| Crystal | Space group | Method | Density of states within about 0.2 eV of the Fermi level [states/eV per atom] |
|---|---|---|---|
| tetragonal HfNi2Si2 | I4/mmm | rVV10+SOC | 0.527 |